MgAg2TiS4 (I-4), (100) surface, 14.1 Å film; DFT (r2SCAN); electron affinity χ: 4.81 eV
Th2N2Se(11-20) (P-3m1), 4.0 Å film; mBEEF; electron affinity χ: 2.51 eV
InAgSeTe(11-20) (R3m), 6.7 Å film; BEEF-vdW; electron affinity χ: 4.93 eV
ZnSn2O3 (Pmmn), 2D slab, 2 layers; DFT (r2SCAN); electron affinity χ: 2.92 eV